Calculated properties

We ran r2SCAN+rVV10 on one molecule of NO on a suspended monolayer h-BN membrane lacking one nitrogen atom and the three atoms bonded to it (all 6 pore-rim atoms replaced by oxygen) (at the transition state for passing through) and found that its center-of-mass height h_COM measured from the sheet midplane is 0.07 Å, its lateral distance of the center of mass from the defect center is 0.04 Å, its acute angle between the line from the molecule's N to its O and the sheet's normal is 6 degrees, its sum of the net atomic Bader charges in the molecule is -0.01 e, its minimum distance between N of the molecule and O of the sheet is 2.64 Å and its shortest distance from the molecule's O to the sheet's O is 2.61 Å.